Na2PtTeO6 (No. 163)
functional: DFT-r2SCAN
Na RMS displacement per axis at 298 K: 0.104 angstrom
Pt RMS displacement per axis at 298 K: 0.064 angstrom
Te RMS displacement per axis at 298 K: 0.066 angstrom
O RMS displacement per axis at 298 K: 0.086 angstrom

YbNiSi2 (No. 63)
functional: DFT-r2SCAN
Yb RMS displacement per axis at 298 K: 0.074 angstrom
Ni RMS displacement per axis at 298 K: 0.074 angstrom
Si RMS displacement per axis at 298 K: 0.078 angstrom

BaMg4Si3 (No. 123)
functional: DFT-r2SCAN
Ba RMS displacement per axis at 298 K: 0.092 angstrom
Mg RMS displacement per axis at 298 K: 0.097 angstrom
Si RMS displacement per axis at 298 K: 0.086 angstrom

Ru2VGa (No. 225)
functional: DFT-r2SCAN
Ru RMS displacement per axis at 298 K: 0.053 angstrom
V RMS displacement per axis at 298 K: 0.062 angstrom
Ga RMS displacement per axis at 298 K: 0.062 angstrom

RbAuBr2Cl2 (No. 15)
functional: r2SCAN+rVV10
Rb RMS displacement per axis at 298 K: 0.189 angstrom
Au RMS displacement per axis at 298 K: 0.147 angstrom
Br RMS displacement per axis at 298 K: 0.179 angstrom
Cl RMS displacement per axis at 298 K: 0.181 angstrom

RbInTe2 (No. 140)
functional: r2SCAN+rVV10
Rb RMS displacement per axis at 298 K: 0.154 angstrom
In RMS displacement per axis at 298 K: 0.135 angstrom
Te RMS displacement per axis at 298 K: 0.132 angstrom

BiNi2BP2O10 (P21/m)
functional: r2SCAN+U
Bi RMS displacement per axis at 298 K: 0.074 angstrom
Ni RMS displacement per axis at 298 K: 0.073 angstrom
B RMS displacement per axis at 298 K: 0.068 angstrom
P RMS displacement per axis at 298 K: 0.060 angstrom
O RMS displacement per axis at 298 K: 0.082 angstrom

orthorhombic SiP2 (No. 55)
functional: r2SCAN+rVV10
Si RMS displacement per axis at 298 K: 0.098 angstrom
P RMS displacement per axis at 298 K: 0.101 angstrom

BaAsF5 (P-1)
functional: DFT-r2SCAN
Ba RMS displacement per axis at 298 K: 0.114 angstrom
As RMS displacement per axis at 298 K: 0.116 angstrom
F RMS displacement per axis at 298 K: 0.152 angstrom

V4S9Br4 (No. 129)
functional: r2SCAN+rVV10
V RMS displacement per axis at 298 K: 0.113 angstrom
S RMS displacement per axis at 298 K: 0.136 angstrom
Br RMS displacement per axis at 298 K: 0.132 angstrom

SrNb2O6 (P21/c)
functional: DFT-r2SCAN
Sr RMS displacement per axis at 298 K: 0.082 angstrom
Nb RMS displacement per axis at 298 K: 0.062 angstrom
O RMS displacement per axis at 298 K: 0.082 angstrom

LaRu2Al2B (No. 123)
functional: DFT-r2SCAN
La RMS displacement per axis at 298 K: 0.075 angstrom
Ru RMS displacement per axis at 298 K: 0.059 angstrom
Al RMS displacement per axis at 298 K: 0.072 angstrom
B RMS displacement per axis at 298 K: 0.074 angstrom

SrBiCuOSe2 (No. 11)
functional: DFT-r2SCAN
Sr RMS displacement per axis at 298 K: 0.102 angstrom
Bi RMS displacement per axis at 298 K: 0.105 angstrom
Cu RMS displacement per axis at 298 K: 0.144 angstrom
O RMS displacement per axis at 298 K: 0.101 angstrom
Se RMS displacement per axis at 298 K: 0.106 angstrom

KNH2 (P21/m)
functional: r2SCAN+rVV10
K RMS displacement per axis at 298 K: 0.154 angstrom
N RMS displacement per axis at 298 K: 0.158 angstrom
H RMS displacement per axis at 298 K: 0.225 angstrom

Sr3TeS2 (P-3m1)
functional: r2SCAN+rVV10
Sr RMS displacement per axis at 298 K: 0.097 angstrom
Te RMS displacement per axis at 298 K: 0.096 angstrom
S RMS displacement per axis at 298 K: 0.097 angstrom

NbSb2 (No. 12)
functional: DFT-r2SCAN
Nb RMS displacement per axis at 298 K: 0.060 angstrom
Sb RMS displacement per axis at 298 K: 0.069 angstrom